{"formula": "intermetallic Fe2CoNi8", "sg": "C2/m", "xc": "EAM (force field)", "shear modulus (Hill average) [GPa]": 72.07, "Young's modulus (Hill average) [GPa]": 188.8, "Poisson's ratio (Hill average)": 0.310, "longitudinal speed of sound in a polycrystal [km/s]": 5.471, "transverse speed of sound in a polycrystal [km/s]": 2.870, "elastic Debye temperature [K]": 429.1}